Q: What does DFT-r2SCAN give for TiCoGe in P-62m (uniaxial strain ∥ [0001]: -0.8%)?
A: The density of states within about 0.2 eV of the Fermi energy is 0.595 states/eV per atom, the electron spin polarization in an energy window around EF is 16.81 % and the maximum spin magnetic moment on a single atom is 0.561 Bohr magnetons.

Task: estimate the DFT-r2SCAN result for Pt5Ag in P-62m.
Answer: atomic volume 15.6 A^3/atom